alpha-quartz silicon dioxide, substitutional cadmium on the silicon site, charge -2, atom: Si with 4 O at 1.56 to 1.65 Å, 3.2 Å from the defect | DFT-r2SCAN | Bader charge of Si (ground state): 3.20 e | change in the Bader charge of Si (from the perfect crystal): -0.03 e